First-principles data

monoclinic zirconium oxide, oxygen-site chlorine (Cl_O), charge 0, spin 1/2, on the O site with 3 Zr at a mean 2.09 Å, about C1 symmetry, nucleus: Zr with 7 O at 2.06 to 2.30 Å, 3.3 Å from the atom with the most spin | r2SCAN on HSE06 geometries (remark: not checked against measurements) | ⁹¹Zr quadrupole coupling constant C_Q -20.6 MHz
HfZrO4 (hafnium zirconate) (#7), hafnium-site titanium (Ti_Hf), polar orthorhombic phase, Hf and Zr in alternate (001) planes, charge -1, spin 1/2, about C1 symmetry, nucleus: Zr with 7 O at 2.05 to 2.25 Å, 3.42 Å from the atom with the most spin | PBEsol on HSE06 geometries (remark: not checked against measurements) | ⁹¹Zr quadrupole coupling constant C_Q -16.4 MHz